Simulation summary

formula & case & theory & remark & E$_{B}$(Hf 4f7/2) − E$_{B}$(substrate Hf 4f7/2) [eV] \\
\hline
hydroxylated m-HfO$_{2}$($\bar{1}$11) with terminal and bridging OH coverages of 2.3 and 2.3 nm⁻² & surface Hf atom (bonded to 7 O; 1.8 Å below the adsorbate-free surface's top heavy atom) beside intact adsorbed TaCl5, coverage 0.76 × 10¹⁴ cm⁻² & HSE06 ΔSCF on r2SCAN+rVV10 geometries & its lab check passed, but had no case like this; a bond of the surface opens; less sure for a transition metal in a compound & 0.20 \\